First-principles data

Compound & Theory & Center of the d band [eV] & Energy change of the most favourable swap with the second atomic layer [eV] & Metal–CO stretching frequency for on-top CO [cm^-1] & Thermal desorption temperature [K] & Fractional coverage of CO [ML] \\
\hline
Pt/Pd(111) at −2% strain, 150 °C & PBE & -2.29 & 0.08 & 502 & 505 & 0.56 \\